compound, symmetry, theory, result, lab value
cubic HfFe4Pd, F-43m, r²SCAN, magnetization 1.36 T; P(EF) -72 %, -
FePt6Cu5, Immm, r²SCAN, magnetization 0.34 T; P(EF) -20 %, -
tetragonal MnNiRhSn, I-4m2, r²SCAN, magnetization 0.96 T; P(EF) 15 %, "MnNiRhSn (L2_1 Heusler, Fm-3m): saturation moment per atom = 1.01 μB"
monoclinic KZnCrTe3, P2_1/m, r2SCAN+rVV10, magnetization 0.20 T, -
rhombohedral Rb2HgNpCl6, R-3, r2SCAN+rVV10, magnetization 0.10 T, -
monoclinic Rb8Co3O8, C2/m, r2SCAN+U, magnetization 0.29 T, -
orthorhombic TlCoPaSe3, Cmcm, r2SCAN+rVV10, magnetization 0.077 T; P(EF) -100 %, -
tetragonal RbNaCu2F6, P4/mmm, r²SCAN, magnetization 0.18 T; P(EF) -100 %, -